First-principles data

PBEsol ΔSCF on r2SCAN+rVV10 geometries run on α-cristobalite SiO2(101) with 4.9 F per nm², C atom (bonded to 3 H and Al; one of 2 alike) of intact adsorbed AlMe2(OiPr), coverage 0.61 per nm² (remark: not checked against measurements) finished: core-level C 1s binding-energy shift (relative to C bonded to 3 H and Al in gaseous AlMe2(OiPr)) = -0.06 eV